Computed values

amorphous In-Zn oxide (In:Zn = 1:1), O atom (neighbours Zn at 2.04 Å (which has 4 O), Zn at 2.05 Å (4 O), Zn at 2.07 Å (4 O), In at 2.07 Å (4 O); 2.31 Å from the defect) at an O vacancy (charge +2; the missing O was bonded to 2 In and 2 Zn; nearest metals In at 2.1 Å, In at 2.2 Å, Zn at 2.4 Å, Zn at 2.7 Å and Zn at 3.3 Å), 1 eV broadening, energy scale calibrated to ZnO's measured peak by r2SCAN with a full core hole (remark: such values missed their lab check; a learned potential made the glass) -> rising-edge energy at 0.25 Mb in the O K-edge absorption spectrum 530.84 eV, O K-edge XAS centroid (528–548 eV) 538.34 eV, oxygen K-edge absorption peak energy (1st of 2 peaks) 535.6 eV, O K-edge NEXAFS peak energy (2nd peak out of 2) 544.1 eV
hydroxylated hexagonal La2O3(0001), with 10.0 OH per nm², surface O atom (bonded to H and 2 La, and to Zr of the adsorbate; level with the adsorbate-free surface's top heavy atom) beside the adsorbed product of the step O-H* + O-Zr(NMe2)3* → (O)2Zr(NMe2)2* + HNMe2 (earlier: Zr(NMe2)4 binds at O-H and loses NMe2 as HNMe2), coverage 0.83 per nm² by PBEsol ΔSCF on r2SCAN+rVV10 geometries (remark: its lab check passed, but had no case like this; one of several forms of this termination; the surface is metastable, as it has a lower form; the substrate's O line converged slowly; the product may have lower forms; a little less sure, as it converged slowly) -> O 1s core-level shift with respect to the substrate line 2.43 eV
amorphous phase of In-Ga-Zn-O with 1:4:1 cation stoichiometry, In atom (bonded to 6 O; 3.53 Å from the defect) at an O vacancy (charge +2; the missing O was bonded to 3 In and 1 Ga; nearest metals In at 2.4 Å, In at 2.5 Å, In at 2.5 Å, Ga at 2.5 Å and Ga at 3.2 Å) by HSE06 on r2SCAN geometries (remark: such values missed their lab check, which had only other elements; a learned potential made the glass; includes a lasting rearrangement of the glass; the sign means little, as η is near 1) -> quadrupole coupling constant C_Q of ¹¹⁵In 216 MHz
α-alumina, Mg_Al–Y_Al complex, charge 0, spin 1/2, about C1 symmetry, nucleus: Y with 8 O at 2.07 to 3.05 Å, part of the defect, 4.12 Å from the atom with the most spin by DD-PBE0 on HSE06 geometries -> Voronoi spin population of the atom 0.011 electrons
surface-hydroxylated m-HfO2(-111) (2.3 OH_t and 2.3 OH_br per nm²), Sn atom (in C4H12N2Sn; bonded to 2 N, and to 2 O of the surface) of the adsorbed product of the step O-H* + O-Sn(NMe2)3* → (O)2Sn(NMe2)2* + HNMe2 (earlier: Sn(NMe2)4 binds at O-H and loses NMe2 as HNMe2), areal coverage of 0.76 per square nanometer by HSE06 ΔSCF on r2SCAN+rVV10 geometries (remark: not checked against measurements; the product may have lower forms) -> ΔBE of Sn 3d5/2 vs. 4-fold N-coordinated Sn in gas-phase Sn(N(CH3)2)4 0.42 eV
bare tetragonal SrTiO3(001), TiO2-ended, ordered monolayer of the sulfonic acid C18H38O3S (R-SO3H → RSO3* + H*, R = octadecyl, H* on a surface anion), 2.2 molecules per nm², 2 per cell by rev-vdW-DF2 (remark: this kind of calculation missed its lab check; such changes were mostly too negative) -> work function shift relative to the uncoated surface, from the vacuum potential step in the absence of band bending -0.13 eV
reaction of gaseous Ti(C6H6)2 with 1/2 Si2H6(g) to give solid TiSi, 2 C6H6(g) and 3/2 H2(g) by CCSD(T) with measured sublimation enthalpies and rev-vdW-DF2's formation energy of the solid -> ΔHr at 298 K -1.71 eV
substitutionally Mo-doped MgZnO2 (Pmc21, 12.5% of Zn sites, 2.6×10²¹ cm⁻³), ordered alloy host, neutral periodic dopants, undoped r2SCAN lattice kept, Wyckoff site symmetry m, no SOC by HSE06 on r2SCAN geometries (remark: not checked against measurements; the host is distorted throughout the cell; another form is close in energy, and other methods may prefer it; the conduction band edge is ill-defined) -> spin-down (minority) shift on doping of the lowest branch of the split conduction band edge -2.077 eV, spectral weight of the lowest component of the split conduction band minimum in the minority-spin channel 30 %, change in energy with doping of the next-to-lowest level split from the bottom of the conduction band, for minority spin 1.197 eV, minority-spin spectral weight of the second-lowest level of the split conduction band edge 44 %, shift on doping of the third-lowest level of the split conduction band edge (minority spin) 1.967 eV, spectral weight of the third-lowest level into which the conduction band edge splits, minority spin 10 %
molybdenum disilicide [I4/mmm, No. 139], vacancy-assisted Ir migration, substitutional on the Mo site, paired with V_Mo by PBEsol on r2SCAN geometries (remark: the same calculation in r2SCAN missed its lab check; may not be converged with the cell's size; an upper bound) -> activation energy for diffusion with a frozen-in vacancy concentration 5.83 eV
Si(100)-(2×1) with a monolayer of hydrogen (one H on every dimerized Si), reaction Si-H* + SiH3(NSi2H6) → Si-NSi2H6* + SiH4 (ligand's swap with surface hydrogen), 1.18 nm² supercell by transition-state theory on rev-vdW-DF2//r2SCAN+rVV10 (remark: not checked against measurements) -> log_10 r for barrier crossing from the gas phase (r in s⁻¹ per unoccupied site, p = 1 Torr, T = 100 °C) -16.1, log_10 r for barrier crossing from the gas phase (r in s⁻¹ per unoccupied site, p = 1 Torr, T = 200 °C) -12.9, log_10 r for barrier crossing from the gas phase (r in s⁻¹ per unoccupied site, p = 1 Torr, T = 300 °C) -10.8, log_10 r for barrier crossing from the gas phase (r in s⁻¹ per unoccupied site, p = 1 Torr, T = 400 °C) -9.3, log10(kf/s⁻¹) at 100 °C starting from the adsorbed pre-reaction complex -9.8, log10(kf/s⁻¹) at 200 °C starting from the adsorbed pre-reaction complex -5.4
bare GaAs(110), Cl atom (bonded to Ga of the surface) of reacted Si2Cl6 (split into Cl5Si2 (on As) and Cl (on Ga)), coverage 0.74 per nm² by r2SCAN on r2SCAN+rVV10 geometries (remark: other products may be lower) -> ground-state Bader charge of Cl -0.62 e, Bader charge of Cl with the core hole (hole charge included) 0.05 e, screening electrons gained by the adsorbate with the core hole (Bader count, which overstates charge transfer) 0.24
the gas-phase dissociative electron attachment e⁻ + Si(OMe)3(Me-amd) → Si(OMe)2(Me-amd) + OCH3⁻, Me-amd: N,N'-dimethylacetamidinato by PBE0-D3(BJ)//ωB97X-D3(BJ) (remark: not checked against measurements) -> thermochemical threshold Eth(0 K) 3.03 eV
adsorbate-free rutile-type SnO2(110), ordered monolayer of the alcohol C10H5F17O (R-OH → RO* + H*, R = 1H,1H,2H,2H-perfluorodecyl, H* on a surface anion), Γ = 2.33 molecules nm⁻², 1/cell by rev-vdW-DF2 (remark: not checked against measurements; sensitive to the slab's thickness) -> per-molecule reaction energy ΔEr (from the uncoated surface and gaseous reactant, ΔEr < 0 favorable) -2.40 eV, monolayer formation energy per unit area from the uncoated surface and the gas (negative if favourable) -5.6 eV/nm²
ordered Ga0.875Al0.125As [F-43m, No. 216], Bi_As center, ordered alloy, 16e, Ga×4 at 2.46 Å on average by HSE06 hybrid DFT -> stable dopant charge state q (the only one) 0.00 e
clean (0001) surface of cobalt, surface Co atom (bonded to 9 Co, and to 2 O of the adsorbate; 0.3 Å above the adsorbate-free surface's top heavy atom) beside the adsorbed product of the step O2 → O* + O* (O2 dissociates at its O-O bond), areal coverage of 1.19 per square nanometer by PBEsol ΔSCF on r2SCAN+rVV10 geometries (remark: its calibration, in a metal, may not carry over; the product may have lower forms; about the mean of a spin-split line) -> Co 2p3/2 BE (vs. EF, one-point calibration to experiment) 778.35 eV
β-gallium oxide, Zr_Ga–O_i complex, charge 0, spin 1/2, on the Ga site with 6 O at a mean 2.00 Å, about C1 symmetry, nucleus: O with 3 Ga at 1.81 to 1.97 Å, 4.41 Å from the atom with the most spin by HSE06 hybrid DFT (remark: this charge is never the stable one) -> isotropic ¹⁷O hyperfine constant A_iso -13.5 MHz, anisotropic ¹⁷O hyperfine coupling constant b (A∥ = a + 2b) -4.31 MHz, ¹⁷O NQCC 6.53 MHz, asymmetry parameter of the electric-field-gradient (EFG) tensor 0.19, Voronoi spin population of the atom 0.023 electrons, integrated s spin density inside the atomic PAW sphere 0.002 electrons
wurtzite GaN [P63mc], Mg on Ga's site next to Zn on Ga's site, charge 0, spin 1, about Cs symmetry, nucleus: Zn with 4 N at 1.97 to 2.08 Å, part of the defect, 2.08 Å from the atom with the most spin by r2SCAN on HSE06 geometries (remark: probably depends on the cell's size; the isotropic part lacks core polarization) -> ⁶⁷Zn Fermi contact parameter a -25.9 MHz, axial hyperfine parameter b(⁶⁷Zn) (where A∥ = a + 2b) 1.97 MHz
layered hexagonal (held flat) AlN with Y on 8.33% of the cation sites, clamped to the wurtzite phase's (0001) plane at -1% biaxial strain, one quasi-random Al44Y4N48 cell by r2SCAN meta-GGA (remark: not checked against measurements) -> lattice constant a 3.138 Å, lattice constant c 4.612 Å
an N dangling bond (backed by two Si) with added F near the interface of Si2N2O on Si(001), 4.6 Å into the amorphous Si2N2O from interface 1 by HSE06 hybrid DFT (remark: one site in one model; the site was built around H, so may be tight; a lower structure may be missing; not checked against measurements) -> passivation energy relative to F2 molecules (negative if exothermic) with the Fermi level at Si midgap -0.96 eV, ΔE_pass (from HF, 1/2 H2 released, EF at Si midgap, negative if exothermic) 1.95 eV
aqueous deprotonation reaction [Cd(C5H7O2)(H2O)4]⁺ → [Cd(C5H7O2)(OH)(H2O)3] + H⁺, ligand, in any protonation state: acetylacetonate by r2SCAN-D4/SMD//B3LYP-D4 with 12 explicit outer waters (remark: the same calculation in ωB97M-V/SMD missed its lab check; the method's mean absolute error on like measurements is 2.6 log units) -> acid ionization constant (pK_a) at 25 °C 7.6
H-free amorphous silicon oxycarbide with 9 at.% C (Si42C10O64 model), reaction Si-O + CH3OH → Si-OCH3 + H-O of one molecule with one Si-O bond, pre-reaction complex at one 1.67 Å bond chosen for a low-energy transition state, attacked Si bonded to 4 O, leaving O bonded to 2 Si, Si–O–Si angle 158° by r2SCAN+rVV10 (remark: the glass is a bond-switching model; other bonds change too) -> Si(attacked)–O(leaving) distance 1.67 Å, interatomic distance from the attacked Si center to the O of the reacting molecule 5.55 Å, distance between the attacking molecule's oxygen and the transferring hydrogen 0.98 Å, distance between the leaving O and the transferred H 5.39 Å
TiF4 adsorbed on the F-precovered Si-terminated C54-TiSi2(111) surface (13.2 F/nm²), surface cell area 1.36 nm² by rev-vdW-DF2 (remark: the surface itself rearranges; the layer rearranges into a lower form than its reference; an adsorbed state may be short-lived; the layer has a lower arrangement that the search missed; the search may have missed a lower arrangement of the layer; may include a further rebuilding of the surface; the layer is metastable) -> net QTAIM charge on the adsorbate 0.00 e, change in work function due to adsorption -0.06 eV, highest adsorbate normal-mode frequency (harmonic approximation) 778 1/cm
(100)-oriented LiF surface, ligand transfer F* + Zn(acac)2 → acac* + ZnF(acac), which hands acac to a top Li atom (originally bonded to 5 F), 1.18 nm² surface cell by rev-vdW-DF2//r2SCAN+rVV10 (remark: not checked against measurements; crowded by its periodic images) -> adsorption energy of the unreacted molecule (negative = exothermic) -0.86 eV
unsupported (101) nanosheet comprising 6 cationic layers of t-ZrO2 (P42/nmc), 3.6 × 3.6 × 5.2 Å cell setting, bare surfaces, 2 Zr replaced by In in the 2nd cation layer and 1 O removed from the slab per 45 Å² cell by r2SCAN+rVV10 (remark: not checked against measurements) -> effective coordination number averaged over In sites 6.25, avg. bond length (In) 2.211 Å, average net Bader charge per In atom 2.01 e, shortest In–In distance 3.60 Å, distance from the O vacancy to the nearest In atom 4.09 Å, mean change in the vectors of bonds distant from the dopant sites 0.03 Å